At the hybrid DFT (HSE06) level, the Cr$_\text{Ge}$ defect in rutile GeO$_2$ (most favourable atomic arrangement for each defect charge) (remark: the supercell may bias an open shell's anisotropy; not checked against measurements) shows a lowest eigenvalue of the elastic dipole tensor in charge state 0 (positive for lattice expansion) of -0.6 eV, an intermediate principal elastic dipole component, charge 0 (sign convention: positive = expansive) of 0.0 eV and a largest principal value of the elastic dipole tensor in charge state 0 (positive for lattice expansion) of 2.1 eV.

According to DFT (r2SCAN), the F$_\text{O}$–Mg$_\text{Hf}$ center in HfO$_2$ in Pca2$_1$ (most favourable atomic arrangement for each defect charge) (remark: not checked against measurements) has a minimum principal component of the elastic dipole tensor, charge state -3, Fermi level at the valence band maximum (positive for expansion) of 1.3 eV, a middle of the three eigenvalues of the elastic dipole P, charge state q = -3, Fermi level pinned at the VBM, P > 0 for expansion of 7.1 eV and a largest elastic dipole eigenvalue at charge -3, Fermi energy at the valence-band maximum (positive if the lattice expands) of 19.6 eV.

At the DFT (r2SCAN) level, the C$_\text{Al}$–Mg$_\text{Al}$ center in alpha-Al$_2$O$_3$ (most favourable atomic arrangement for each defect charge) (remark: the supercell may bias an open shell's anisotropy; not checked against measurements) shows a minimum principal component of the elastic dipole tensor, charge state +1, Fermi level at the valence band maximum (positive for expansion) of 1.3 eV, a middle of the three eigenvalues of the elastic dipole P, charge state q = +1, Fermi level pinned at the VBM, P > 0 for expansion of 5.7 eV and a largest elastic dipole eigenvalue at charge +1, Fermi energy at the valence-band maximum (positive if the lattice expands) of 23.4 eV.

At the hybrid DFT (HSE06) level, Ta on Sn's site next to Zn on Sn's site in rutile SnO2 in P42/mnm (in its lowest form at each charge) (remark: the supercell may bias an open shell's anisotropy; not checked against measurements) shows a lowest eigenvalue of the elastic dipole tensor in charge state 0 (positive for lattice expansion) of -5.3 eV, an intermediate principal elastic dipole component, charge 0 (sign convention: positive = expansive) of -2.5 eV and a largest principal value of the elastic dipole tensor in charge state 0 (positive for lattice expansion) of 7.5 eV.

According to hybrid DFT (HSE06), the Mg$_\text{Ga}$–Si$_\text{Ga}$ center in GaAs (most favourable atomic arrangement for each defect charge) has a lowest eigenvalue of the elastic dipole tensor in charge state 0 (positive for lattice expansion) of 1.0 eV, an intermediate principal elastic dipole component, charge 0 (sign convention: positive = expansive) of 1.4 eV and a largest principal value of the elastic dipole tensor in charge state 0 (positive for lattice expansion) of 1.8 eV.

According to hybrid DFT (HSE06), the P$_\text{Si}$–N$_\text{i}$ center in 4H-SiC (most favourable atomic arrangement for each defect charge) (remark: not checked against measurements) has a minimum principal component of the elastic dipole tensor, charge state +1, Fermi level at the valence band maximum (positive for expansion) of 2.3 eV, a middle of the three eigenvalues of the elastic dipole P, charge state q = +1, Fermi level pinned at the VBM, P > 0 for expansion of 5.8 eV and a largest elastic dipole eigenvalue at charge +1, Fermi energy at the valence-band maximum (positive if the lattice expands) of 29.2 eV.

According to DFT (r2SCAN), the Ti$_\text{Y}$ defect in cubic Y$_2$O$_3$ in Ia$\bar{3}$ (most favourable atomic arrangement for each defect charge) (remark: the supercell may bias an open shell's anisotropy; not checked against measurements) has a lowest eigenvalue of the elastic dipole tensor in charge state 0 (positive for lattice expansion) of -10.2 eV, an intermediate principal elastic dipole component, charge 0 (sign convention: positive = expansive) of -10.2 eV and a largest principal value of the elastic dipole tensor in charge state 0 (positive for lattice expansion) of -9.6 eV.

At the DFT (r2SCAN) level, the La$_\text{Hf}$–N$_\text{O}$ center in ordered Hf$_{0.5}$Zr$_{0.5}$O$_2$ in Pc (ordered phase of the alloy, minimum-energy defect configuration at each q) (remark: the pair may not be bound; not checked against measurements) shows a minimum principal component of the elastic dipole tensor, charge state -2, Fermi level at the valence band maximum (positive for expansion) of 18.0 eV, a middle of the three eigenvalues of the elastic dipole P, charge state q = -2, Fermi level pinned at the VBM, P > 0 for expansion of 26.1 eV and a largest elastic dipole eigenvalue at charge -2, Fermi energy at the valence-band maximum (positive if the lattice expands) of 32.1 eV.

According to HSEsol, the N$_\text{O}$–H$_\text{i}$ center in Si$_2$N$_2$O in Cmc2$_1$ (most favourable atomic arrangement for each defect charge) (remark: not checked against measurements) has a lowest eigenvalue of the elastic dipole tensor in charge state 0 (positive for lattice expansion) of -1.7 eV, an intermediate principal elastic dipole component, charge 0 (sign convention: positive = expansive) of 0.4 eV and a largest principal value of the elastic dipole tensor in charge state 0 (positive for lattice expansion) of 3.5 eV.

According to DFT (r2SCAN), the Te$_\text{P}$–Zn$_\text{Ga}$ center in GaP (most favourable atomic arrangement for each defect charge) (remark: not checked against measurements) has a lowest eigenvalue of the elastic dipole tensor in charge state 0 (positive for lattice expansion) of 7.1 eV, an intermediate principal elastic dipole component, charge 0 (sign convention: positive = expansive) of 8.0 eV and a largest principal value of the elastic dipole tensor in charge state 0 (positive for lattice expansion) of 8.0 eV.

At the DFT (r2SCAN) level, the Ga$_\text{Si}$–Cu$_\text{i}$ center in α-quartz SiO$_2$ (most favourable atomic arrangement for each defect charge) (remark: not checked against measurements) shows a lowest eigenvalue of the elastic dipole tensor in charge state 0 (positive for lattice expansion) of 2.7 eV, an intermediate principal elastic dipole component, charge 0 (sign convention: positive = expansive) of 3.7 eV and a largest principal value of the elastic dipole tensor in charge state 0 (positive for lattice expansion) of 7.4 eV.

According to DFT-PBEsol, the Sc$_\text{La}$–V$_\text{La}$ center in hexagonal La$_2$O$_3$ (most stable configuration on the diffusion path) (remark: a rival form or path lies close; not checked against measurements) has a minimum principal component of the elastic dipole tensor, charge state -3, Fermi level at the valence band maximum (positive for expansion) of -3.1 eV, a middle of the three eigenvalues of the elastic dipole P, charge state q = -3, Fermi level pinned at the VBM, P > 0 for expansion of -0.1 eV and a largest elastic dipole eigenvalue at charge -3, Fermi energy at the valence-band maximum (positive if the lattice expands) of 2.7 eV.

At the HSEsol level, the Al$_\text{Si}$–Ti$_\text{Hf}$ center in zircon-type HfSiO$_4$ (most favourable atomic arrangement for each defect charge) (remark: the supercell may bias an open shell's anisotropy; not checked against measurements) shows a lowest eigenvalue of the elastic dipole tensor in charge state 0 (positive for lattice expansion) of -7.4 eV, an intermediate principal elastic dipole component, charge 0 (sign convention: positive = expansive) of -1.6 eV and a largest principal value of the elastic dipole tensor in charge state 0 (positive for lattice expansion) of 3.8 eV.

According to DD-r2SCAN, the Al$_\text{C}$–Be$_\text{C}$ center in diamond (C) (most favourable atomic arrangement for each defect charge) has a minimum principal component of the elastic dipole tensor, charge state +1, Fermi level at the valence band maximum (positive for expansion) of 11.6 eV, a middle of the three eigenvalues of the elastic dipole P, charge state q = +1, Fermi level pinned at the VBM, P > 0 for expansion of 35.3 eV and a largest elastic dipole eigenvalue at charge +1, Fermi energy at the valence-band maximum (positive if the lattice expands) of 35.3 eV.

At the hybrid DFT (HSE06) level, the N$_\text{O}$–N$_\text{O}$ center in rhombohedral LaAlO$_3$ (most favourable atomic arrangement for each defect charge) (remark: rough, as the host's stress is far from linear; depends on the cell's size; not checked against measurements) shows a minimum principal component of the elastic dipole tensor, charge state +4, Fermi level at the valence band maximum (positive for expansion) of 17.7 eV, a middle of the three eigenvalues of the elastic dipole P, charge state q = +4, Fermi level pinned at the VBM, P > 0 for expansion of 23.8 eV and a largest elastic dipole eigenvalue at charge +4, Fermi energy at the valence-band maximum (positive if the lattice expands) of 33.7 eV.

According to DFT (r2SCAN), the Br$_\text{i}$ defect in c-BAs (most stable configuration on the diffusion path) (remark: not checked against measurements) has a minimum principal component of the elastic dipole tensor, charge state +1, Fermi level at the valence band maximum (positive for expansion) of 11.2 eV, a middle of the three eigenvalues of the elastic dipole P, charge state q = +1, Fermi level pinned at the VBM, P > 0 for expansion of 15.9 eV and a largest elastic dipole eigenvalue at charge +1, Fermi energy at the valence-band maximum (positive if the lattice expands) of 51.6 eV.

According to DFT (r2SCAN), the Fe$_\text{i}$ defect in β-Si$_3$N$_4$ in P6$_3$/m (most favourable atomic arrangement for each defect charge) (remark: the supercell may bias an open shell's anisotropy; not checked against measurements) has a minimum principal component of the elastic dipole tensor, charge state +1, Fermi level at the valence band maximum (positive for expansion) of 2.3 eV, a middle of the three eigenvalues of the elastic dipole P, charge state q = +1, Fermi level pinned at the VBM, P > 0 for expansion of 2.3 eV and a largest elastic dipole eigenvalue at charge +1, Fermi energy at the valence-band maximum (positive if the lattice expands) of 4.1 eV.

According to hybrid DFT (HSE06), Ge on Zr's site next to Ge on Zr's site in monoclinic ZrO2 in P21/c (in its lowest form at each charge) (remark: not checked against measurements) has a lowest eigenvalue of the elastic dipole tensor in charge state 0 (positive for lattice expansion) of -17.6 eV, an intermediate principal elastic dipole component, charge 0 (sign convention: positive = expansive) of -12.0 eV and a largest principal value of the elastic dipole tensor in charge state 0 (positive for lattice expansion) of 2.1 eV.

According to HSEsol, the Os$_\text{Ga}$ defect in GaN (most favourable atomic arrangement for each defect charge) (remark: not checked against measurements) has a lowest eigenvalue of the elastic dipole tensor in charge state 0 (positive for lattice expansion) of 1.2 eV, an intermediate principal elastic dipole component, charge 0 (sign convention: positive = expansive) of 3.8 eV and a largest principal value of the elastic dipole tensor in charge state 0 (positive for lattice expansion) of 9.3 eV.

At the DD-r2SCAN level, the Zr$_\text{Sc}$–V$_\text{O}$ center in C-type Sc$_2$O$_3$ (most favourable atomic arrangement for each defect charge) (remark: not checked against measurements) shows a minimum principal component of the elastic dipole tensor, charge state +1, Fermi level at the valence band maximum (positive for expansion) of 0.7 eV, a middle of the three eigenvalues of the elastic dipole P, charge state q = +1, Fermi level pinned at the VBM, P > 0 for expansion of 2.2 eV and a largest elastic dipole eigenvalue at charge +1, Fermi energy at the valence-band maximum (positive if the lattice expands) of 2.9 eV.

At the DD-r2SCAN level, the Ag$_\text{Zn}$–Cl$_\text{S}$ center in sphalerite (ZnS) (most favourable atomic arrangement for each defect charge) (remark: not checked against measurements) shows a lowest eigenvalue of the elastic dipole tensor in charge state 0 (positive for lattice expansion) of 5.1 eV, an intermediate principal elastic dipole component, charge 0 (sign convention: positive = expansive) of 6.6 eV and a largest principal value of the elastic dipole tensor in charge state 0 (positive for lattice expansion) of 6.6 eV.

According to DD-r2SCAN, the S$_\text{N}$–Zn$_\text{Al}$ center in AlN (most favourable atomic arrangement for each defect charge) (remark: not checked against measurements) has a lowest eigenvalue of the elastic dipole tensor in charge state 0 (positive for lattice expansion) of 19.2 eV, an intermediate principal elastic dipole component, charge 0 (sign convention: positive = expansive) of 20.7 eV and a largest principal value of the elastic dipole tensor in charge state 0 (positive for lattice expansion) of 21.0 eV.

According to DFT (r2SCAN), Bi on Si's site next to Se on Si's site in diamond cubic Si in Fd-3m (in its lowest form at each charge) has a lowest eigenvalue of the elastic dipole tensor in charge state 0 (positive for lattice expansion) of 8.7 eV, an intermediate principal elastic dipole component, charge 0 (sign convention: positive = expansive) of 8.7 eV and a largest principal value of the elastic dipole tensor in charge state 0 (positive for lattice expansion) of 15.6 eV.

According to hybrid DFT (HSE06), the Cu$_\text{Zn}$–Ga$_\text{Zn}$ center in ZnO (most favourable atomic arrangement for each defect charge) (remark: not checked against measurements) has a minimum principal component of the elastic dipole tensor, charge state +1, Fermi level at the valence band maximum (positive for expansion) of -1.5 eV, a middle of the three eigenvalues of the elastic dipole P, charge state q = +1, Fermi level pinned at the VBM, P > 0 for expansion of 1.0 eV and a largest elastic dipole eigenvalue at charge +1, Fermi energy at the valence-band maximum (positive if the lattice expands) of 2.6 eV.